Formula	Symmetry	Theory	Remark	Formation energy [eV/atom]
SrCaRu2O6	I-42m	DFT (PBE)	doubtful: it includes the strain energy of another functional's geometry	-1.73